## La3Co2Sn7 (space group Cmmm)
r2SCAN+SOC results
magnetic anisotropy constant: 0.065 MJ/m³
magnetic anisotropy energy: 0.060 meV per magnetic atom

## amorphous As14Se52Te34
r2SCAN with HSE06's shift results
calculated Tauc gap: 1.119 eV
refractive index at 1550 nm: 3.169

## Pt$_{5}$TeZn (space group #123)
r2SCAN results
field gradient Vzz (Te): 2.88 ×10²¹ V/m²

## AuScSe$_{3}$Sr (space group #11)
r2SCAN results
quadrupole coupling size (Au): 228 MHz
highest NQR line (Au): 114 MHz

## AuNb$_{6}$Ta$_{5}$ (space group #71)
r2SCAN results
field gradient Vzz (Au): -2.51 ×10²¹ V/m²
field gradient's asymmetry (Au): 0.94
quadrupole coupling size (Au): 33.2 MHz
highest NQR line (Au): 18.9 MHz

## Ba$_{3}$OSi (space group #74)
HSE06+SOC results
undoped conductivity over relaxation time (c, 300 K): 0.0018 ×10¹⁸ per Ω m s
undoped conductivity over relaxation time (c, 600 K): 0.14 ×10¹⁸ per Ω m s
undoped conductivity over relaxation time (c, 900 K): 0.75 ×10¹⁸ per Ω m s

## AuLuSi (space group #187), 197Au Mössbauer spectrum
r2SCAN results
quadrupole splitting (Au): 1.51 mm/s
field gradient Vzz (Au): 14.2 ×10²¹ V/m²
field gradient's asymmetry (Au): 0.00

## Al$_{3}$C$_{3}$Y (space group #194), hole-type charge carriers
r2SCAN+SOC results
remark: The undoped crystal's own electrons and holes change the coefficient by 10 μV/K or more up to 10¹⁸ per cm³ at 300 K, up to 10¹⁹ at 600 K and up to 10²⁰ at 900 K, and the second set's often at heavier doping and lower temperature too. Those values, of which some even have their sign reversed, hang on the gap, and on giving electrons and holes the same relaxation time. r2SCAN usually makes a gap too narrow. HSE06 gives these bands a gap of 0.60 eV
highest power factor over relaxation time (900 K): 29 ×10¹⁰ W/(m K² s)